Calculated properties

We ran HISS on Al on Si's site with added H near the interface of nitrided SiO2 on the polar faces of 4H-SiC (0.5 Å into the 4H-SiC from interface 1, the Si face, (0001), of 4H-SiC against nitrided SiO2) (remark: one site in one model; a metastable level in HSE06; its depth differs with its charge; the same calculation in HSE06 missed its lab check) and found that its ε(0/-1) − E$_{VBM}$, 4H-SiC is 3.08 eV.
We ran TASK on the carbon interstitial (C_i) in the vicinity of the Al$_2$O$_3$–4H-SiC(0001) interface (Si-face (0001) 4H-SiC/a-Al$_2$O$_3$ interface 1, 1.1 Å into the Al$_2$O$_3$, 1 Al + 2 O bonds when charged +2, 3 Al + 1 O bonds when charged -2) (remark: one site in one model; a metastable level in HSE06; includes a wider rearrangement of the stack; its depth differs with its charge; the same calculation in HSE06 missed its lab check) and found that its ε(0/-1) − E$_{VBM}$, 4H-SiC is 2.59 eV.